Calculated properties

| Formula | Symmetry | Case | Theory | Remark | Result | observed |
|---|---|---|---|---|---|---|
| O1-CoO2 | P-3m1 | sheet, 4 layers | r2SCAN+D3(BJ) | - | net magnetization 0.33 μB per atom | - |
| ScInN2 | C2/m | - | PET-MAD-S 1.6 (machine-learned potential) | - | bulk modulus B 193 GPa | - |
| Si2N2O | Cmc21 | B substituting for Si, 1 in 12 | r²SCAN | doubtful | substitution energy E_sub 3.43 eV | - |
| Ni (nickel) | - | (111) face, slab thickness = 12.0 Å | PBEsol | - | E_surf 2.31 J m-2 | Ni (Fm-3m): mean surface energy 1.86 J/m² |
| Nb2CAs MAX phase | - | neutral arsenic self-interstitial, 32-site supercell | r²SCAN | - | maximum host-atom displacement Δr_max 0.429 angstrom | - |
| ordered AlP0.4As0.6 | #119 | - | r²SCAN | - | unit-cell parameter a 3.956 angstrom; unit-cell edge length c 27.95 angstrom; ρ 3.200 g/cm³; average nearest-neighbor distance ⟨d_NN⟩ 2.417 angstrom; shortest nearest-neighbor distance 2.388 angstrom | - |
| AlInS3 | #194 | indium-site tin, Sn doping level: 12.5% | r²SCAN | - | unit-cell parameter a 3.947 angstrom; unit-cell edge length c 15.35 angstrom; doped-site bond distance d_avg, averaged over the 6 nearest neighbours 2.725 angstrom; volume change per atom 0.461 % | - |
| 2H-niobium disulfide | - | two-dimensional crystal, 1-layer slab | PBE+D3(BJ) | - | cleavage energy 0.52 J m-2 | - |
| PtNiAl3 | P3m1 | - | r²SCAN | - | density of states within about 0.2 eV of the Fermi energy 0.193 states/eV per atom | - |
| Mo4Ti | #69 | (010) face, slab thickness = 6.8 Å | PBE | - | E_surf 2.66 J m-2 | - |
| CdPb4STe4 | #160 | - | r²SCAN | - | volume 31.7 Å^3/atom | - |
| NiPtCo | #107 | (110) face, slab thickness = 3.7 Å | r²SCAN | doubtful: it includes the strain energy of another functional's geometry | E_surf 2.23 J m-2 | - |
| Ga2AlIn3S3Se3 | - | two-dimensional crystal | r²SCAN | - | average in-plane Young's modulus Y_2D 66.60 N/m | - |
| CdSb (cadmium antimonide) | #61 | (001) face, slab thickness = 17.1 Å | revPBE | doubtful: it includes the strain energy of another functional's geometry | E_surf 0.18 J m-2 | - |
| Cd3S2Se | #164 | (11-20) face, slab thickness = 3.9 Å | LDA | - | ionisation energy 5.49 eV | - |
| CoVB2 | #119 | (100) face, slab thickness = 4.4 Å | PBEsol | - | average nearest-neighbor distance ⟨d_NN⟩ 1.925 angstrom; slab thickness between the outermost nuclei 2.848 angstrom; shortest nearest-neighbor distance 1.739 angstrom | - |
| ordered Sn0.5Ge0.5O2 | #113 | (100) face, slab thickness = 9.2 Å | optB88-vdW | - | ionisation energy 8.12 eV | - |
| GeSi2 | #156 | (11-20) face, 7.9-Å-thick slab passivated with hydrogen | PET-OMat-S (machine-learned potential) | - | γ (relative to bulk and molecular H2) 0.127 J m-2 | - |
| ordered Sn0.5Ge0.5Te | #8 | (010) face, slab thickness = 8.6 Å | HSE06 | - | computed band-gap energy 0.81 eV | - |
| CuCo | #166 | cobalt-site aluminum, Al doping level: 6.25% | PBEsol | - | unit-cell parameter a 2.468 angstrom; unit-cell edge length c 12.45 angstrom; doped-site bond distance d_avg, averaged over the 12 nearest neighbours 2.519 angstrom; volume change per atom 0.720 % | - |
| Ti5ZrN6 | #12 | neutral missing nitrogen atom (next to 5 Ti and 1 Zr), pure-element reservoirs, 36-atom supercell | r²SCAN | doubtful: it includes the strain energy of another functional's geometry | formation enthalpy 3.07 eV | - |
| Mn (manganese) | #225 | (001) face, slab thickness = 3.5 Å | PBE | doubtful | density of states within about 0.2 eV of the Fermi energy 1.692 states/eV per atom | - |
| Ga4Al2Se3S3 | #8 | - | r2SCAN+D3(BJ) | - | formation enthalpy -0.83 eV per atom | - |
| NbTa3Se8 | C2/m | - | r²SCAN | - | mean bond length at the Ta site for 6-fold coordination 2.571 angstrom | - |
| BeGeAs2 | R3m | (11-20) surface, 7.6 Å film | PBE+rVV10L | - | CBM depth below vacuum 4.74 eV | - |
| 6H-silicon carbide | #186 | carbon-site nitrogen (site 3 of 3), N doping level: 4.17% | PBEsol | - | unit-cell parameter a 3.077 angstrom; unit-cell edge length c 15.08 angstrom; doped-site bond distance d_avg, averaged over the 4 nearest neighbours 1.915 angstrom; volume change per atom -0.448 % | - |
| GaSb (gallium antimonide) | - | (110) face, slab thickness = 8.8 Å | PET-OMat-S+D3(BJ) (machine-learned potential) | - | E_surf 0.67 J m-2 | - |
| AuSb2GaTe5 | P3m1 | neutral Te vacancy (site 4 of 5), 36-atom cell, from the pure elements | PET-OMat-S (machine-learned potential) | doubtful: it includes the strain energy of another functional's geometry | formation enthalpy 1.06 eV | - |
| MoWS2Se2 | #6 | two-dimensional crystal, 1-layer slab | LDA | doubtful | CBM depth below vacuum 4.56 eV | - |
| TaHfS2Te2 | #10 | - | r2SCAN+D3(BJ) | - | formation enthalpy -1.10 eV per atom | - |
| wolframite-type magnesium tungstate | - | (010) face, slab thickness = 5.8 Å | PBEsol | - | CBM depth below vacuum 3.40 eV | - |
| CoIrRu2 | #156 | ruthenium-site gold (site 2 of 6), Au doping level: 16.7% | PBE | - | unit-cell parameter a 2.716 angstrom; unit-cell edge length c 25.79 angstrom; doped-site bond distance d_avg, averaged over the 12 nearest neighbours 2.814 angstrom; volume change per atom 2.606 % | - |